{"compound": "stishovite (SiO2)", "method": "r²SCAN0", "E_form [eV atom⁻¹]": -3.0, "experimental value": "formation enthalpy = -874.4 kJ/mol (stishovite, 298 K)"}
{"compound": "Sc3Hf2TiC4", "space_group": "No. 164", "method": "LDA", "volume per atom [A^3/atom]": 14}